Computed values

| Compound | Space group | Case | Method | Remark | Result | lab value |
|---|---|---|---|---|---|---|
| ordered Zr0.5Ti0.5Te2 | P2/m | +1.2% biaxial strain in the (100) plane | mBEEF | doubtful: the average over energy may be far from the value at the Fermi level itself, and can even change the other way | density of states within about 0.2 eV of the Fermi energy 0.303 states/eV per atom | - |
| BaYSe2H | P4/mmm | - | hybrid DFT (HSE06) | - | calculated E_g (direct) 2.683 eV; polycrystalline shear modulus in the Voigt-Reuss-Hill approximation 30.58 GPa; E_Hill 76.33 GPa; elastic stiffness coefficient c11 129.2 GPa; elastic stiffness coefficient c12 30.42 GPa; elastic stiffness coefficient c13 13.81 GPa | - |
| ordered Mo0.25W0.75S2 | Imm2 | - | rev-vdW-DF2 | doubtful | average electron effective mass 0.58 mₑ | - |
| Sn3Ge2Si | P3m1 | - | MACE-MPA-0 (machine-learned potential) | - | mean atomic volume 28.7 Å3/atom | - |
| HfSSe | P63mc | -0.75% uniaxial strain along [1-100] | GW (G0W0 from r2SCAN) | - | calculated E_g (direct) 2.568 eV | - |
| Lu3YO6 | R-3 | on the lattice of Lu3ScO6 | DFT (r2SCAN) | - | ⟨d_NN⟩ 2.147 Å; mean bond length between the Y site and its 6 nearest neighbours 2.198 Å | - |
| ZrTe | P-6m2 | +1.2% uniaxial strain along [11-20] | LAK | - | density of states within about 0.2 eV of the Fermi energy 0.138 states/eV per atom | - |
| SnSi3Sb4S4 | P1 | - | r2SCAN+D3(BJ) | doubtful: it includes the strain energy of another functional's geometry | formation energy per atom -0.25 eV/atom | - |
| Y2Re2CSi2 | C2/m | at 6 GPa | DFT (r2SCAN) | - | lattice parameter along the a axis 10.78 Å; unit-cell edge length b 3.947 Å; length of lattice vector c 6.833 Å; crystallographic density D_x 8.892 g/cm³; ⟨d_NN⟩ 2.263 Å; minimum first-shell distance around Si 2.427 Å | - |
| CaCuOS | P63mc | - | DFT (PBEsol) | - | density of states within about 0.2 eV of the Fermi energy 0.746 states/eV per atom; polycrystalline shear modulus in the Voigt-Reuss-Hill approximation 26.58 GPa; E_Hill 71.70 GPa; elastic stiffness coefficient c11 129.2 GPa; elastic stiffness coefficient c12 72.13 GPa; elastic stiffness coefficient c13 59.74 GPa | - |
| LaPtPO | P4/nmm | - | TM | - | density of states within about 0.2 eV of the Fermi energy 0.329 states/eV per atom | - |
| Ni2Cu3 | Immm | +2% biaxial strain in the (100) plane, other dimensions held | DFT (PBEsol) | doubtful | spin polarization near the Fermi level -28.23 % | - |
| Ir3Ni2Cu | P4mm | - | BEEF-vdW | - | calculated band-gap energy 0.00 eV | - |
| BaFeSeO6 | P312 | - | DFT (PBEsol) | doubtful: the gap is so narrow that the bands may be inverted | harmonic average of the effective mass of holes over crystal directions 1.806 mₑ | - |
| Ni2PtAl5 | Imm2 | - | DFT (PBEsol) | - | density of states within about 0.2 eV of the Fermi energy 0.282 states/eV per atom | - |
| PtSbS | P213 | at 6 GPa | LAK | - | mean atomic volume 20.4 Å3/atom | - |
| CrN | I4/mmm | - | PET-OMat-S (machine-learned potential) | - | formation energy per atom -0.44 eV/atom | CrN (Fm-3m): formation enthalpy = -117.2 kJ/mol (298 K) |
| Ca2AsH | P4/nmm | - | DFT (PBEsol) | - | elastic stiffness coefficient c13 18.05 GPa; elastic stiffness coefficient c33 142.5 GPa; elastic stiffness coefficient c44 31.19 GPa; Hill-averaged Poisson ratio 0.202; longitudinal wave velocity of the polycrystalline aggregate 5.533 km s⁻¹; polycrystalline shear wave velocity 3.381 km s⁻¹ | - |
| ordered Hg0.5Zn0.5Te | P3m1 | - | DFT (PBEsol) | - | formation energy per atom -0.24 eV/atom | - |
| Ti2ZrSeTe5 | P3m1 | - | rev-vdW-DF2 | - | mean atomic volume 26.7 Å3/atom | - |
| GeSiO4 | P-421m | +1.6% biaxial strain in the (100) plane, other dimensions held | LAK | - | calculated band-gap energy 3.58 eV | - |
| C6H4Br2O2S | Pc | +2% biaxial strain in the (001) plane | rVV10 | - | total energy per atom referenced to zero strain 0.720 meV per atom; direction-averaged in-plane stress σ_ip (positive for tension) 0.411 GPa | - |
| Au4Ag3In3Sn2 | R3m | - | optPBE-vdW | doubtful: it includes the strain energy of another functional's geometry | formation energy per atom -0.05 eV/atom | - |
| Ca5Mg | C2/m | - | DFT (PBEsol) | - | density of states within about 0.2 eV of the Fermi energy 1.143 states/eV per atom; polycrystalline shear modulus in the Voigt-Reuss-Hill approximation 8.01 GPa; E_Hill 21.14 GPa; Hill-averaged Poisson ratio 0.319; longitudinal wave velocity of the polycrystalline aggregate 4.250 km s⁻¹; polycrystalline shear wave velocity 2.192 km s⁻¹ | - |